DFT results

optB88-vdW on rev-vdW-DF2 geometries predicts that an ordered monolayer of the phosphonic acid C6H7O3P (R-PO(OH)2 → RPO3H* + H*, R = phenyl, H* on a surface anion) on clean (100) facet of MgO (3.79 molecules per nm², 2 per cell) (remark: not checked against measurements; protons moved, so the layer isn't quite the equation's product; the molecules pull a cation off the surface, and may etch it) has an energy of reaction per attached molecule starting from the unfunctionalised substrate and the gas (negative if downhill) of -3.13 eV.